| compound | symmetry | method | energy separation between the two highest valence bands [eV] |
|---|---|---|---|
| ZrInKF₆ | P-31c | r2SCAN meta-GGA | 0.43 |
| Cs2KAl3F12 | R-3m | r2SCAN meta-GGA | 0.00 |